Within r²SCAN, CaCu6As4 (I4/mmm) is found to have an imaginary part of the interband dielectric function at 0.5 eV of 45, an imaginary part of the interband dielectric function at 0.75 eV of 25, an imaginary part of the interband dielectric function at 1 eV of 14, an imaginary part of the interband dielectric function at 1.25 eV of 13, an imaginary part of the interband dielectric function at 1.5 eV of 13 and an imaginary part of the interband dielectric function at 2 eV of 9.7.
ordered BaSe0.25S0.75 (P2/m) was studied in HSE, where its calculated band gap equals 2.69 eV.
Within r²SCAN, the calcium molybdenum nitride Ca3MoN4 (Pmn2_1) is found to have an elastic stiffness C44 of 58.7 GPa, an elastic stiffness C55 of 62.3 GPa and an elastic stiffness C66 of 12.9 GPa.
Within r2SCAN+rVV10, Ba4AsSeBr2 (P2/m) is found to have a formation energy of -2.04 eV atom⁻¹.
Within r2SCAN+rVV10, C17H10F5FeNO (P2_1) is found to have a 2p-projected electron count per N site in the occupied bands of 3.4, a DOS-weighted average of E − E_VBM over occupied N 2p states of -4.68 eV, a 1s-projected electron count per H site in the occupied bands of 0.6, a DOS-weighted average of E − E_VBM over occupied H 1s states of -7.21 eV, a 3d-projected electron count per Fe site in the occupied bands of 6.7 and a DOS-weighted average of E − E_VBM over occupied Fe 3d states of -0.67 eV.
Within r2SCAN+rVV10, the rubidium lithium manganese selenide RbLiMnSe2 (I-4m2) is found to have an electron effective mass mn* (density of states) of 1.7 mₑ, a 300 K effective density of conduction-band states NC of 5.4e+19 cm^-3, a gap to the next-higher conduction band in the same spin channel of 0.04 eV, a hole effective mass mp* of 1.0 mₑ, a mh* (DOS) of 1.0 mₑ and a valence band effective density of states Nv at 300 K of 2.6e+19 cm^-3.
C9H18N2O2 (P-1) was studied in HSE, where its calculated band gap equals 5.68 eV.
the magnesium nickel boride MgNi3B (Pm-3m) was studied in r²SCAN, where its formation energy equals -0.23 eV atom⁻¹.
Within r²SCAN, the Fe-Rh-Pt compound Fe5Rh4Pt (P4/mmm) is found to have an elastic stiffness C11 of 269 GPa, an elastic stiffness C12 of 171 GPa, an elastic stiffness C13 of 201 GPa, an elastic stiffness C33 of 221 GPa, an elastic stiffness C44 of 107 GPa and an elastic stiffness C66 of 99.2 GPa.
the rubidium potassium cadmium chloride RbKCdCl4 (I4mm) was studied in r2SCAN+rVV10, where its volume per atom equals 30.1 Å³/atom.
Y6As3PS2 (C2/m) was studied in r²SCAN, where its average Bader volume per Y atom equals 15.4 Å^3, its average Bader volume per As atom equals 32.5 Å^3, its average Bader volume per P atom equals 31.2 Å^3 and its average Bader volume per S atom equals 28.8 Å^3.
C12H18Br6 (P-1) was studied in r2SCAN+rVV10, where its C–H nearest-neighbor distance equals 1.09 angstrom and its C–Br nearest-neighbor distance equals 1.97 angstrom.